First-principles data

Formula	expt.	Theory	Directionally averaged lattice thermal conductivity κL at 300 K [W/m-K]	Tr(κL)/3 at 300 K with zero isotopic mass variance [W/m-K]
rock salt PbSe	thermal conductivity 1.7 W/(m K) (lattice part, approximate)	GGA-PBEsol	1.960	1.969